Calculated properties

Q: What does r2SCAN+rVV10 give for C10H10F6O [P-1]?
A: The calculated least direct gap is 4.19 eV.

Task: estimate the r2SCAN meta-GGA result for Zr2Ni2InSb [I-42d, no. 122].
Answer: nearest neighbours (Ni–Sb) 2.61 Å, nearest neighbours (Zr–Ni) 2.64 Å and nearest neighbours (Ni–In) 2.68 Å

Task: estimate the r2SCAN meta-GGA result for Rh4CuGe2 [R-3m, no. 166].
Answer: formation energy -0.4 eV per atom

Q: What does r2SCAN+U give for PuVF6 [P-1]?
A: The calculated band gap is 0.5 eV.

Q: What does r2SCAN+rVV10 give for ZrSeS2 [P21/m, no. 11]?
A: The mean Bader basin volume (Zr) is 12.6 Å³, the mean Bader basin volume (Se) is 26.2 Å³ and the mean Bader basin volume (S) is 25.2 Å³.

Q: What does r2SCAN meta-GGA give for Ca4N2Te [Cmcm, no. 63]?
A: The electron mass (along a) is 0.53 m_e, the electron mass (along b) is 0.61 m_e and the electron mass (along c) is 0.95 m_e.

Q: What does r2SCAN+rVV10 give for lithium hypophosphite [C2/m, no. 12]?
A: The mean electron effective mass is 0.96 electron masses.

Task: estimate the r2SCAN meta-GGA result for BaPd4P2 [Cmmm, no. 65].
Answer: elastic constant (C11) 148 GPa, elastic constant (C12) 74.1 GPa, elastic constant (C13) 18.6 GPa, elastic constant (C22) 96.3 GPa, elastic constant (C23) 78.9 GPa and elastic constant (C33) 140 GPa